Computed values

orthorhombic magnesium palladium fluoride MgPdF₄ (Cmmm, no. 65) / GGA-PBE / ΔH_f: -2.22 eV per atom
cubic Li-Pd-Ga compound LiPdGa₂ (Pm-3m, no. 221) / SCAN / mean density of states in a window of roughly ±0.4 eV centred on E_F: 0.289 states/eV per atom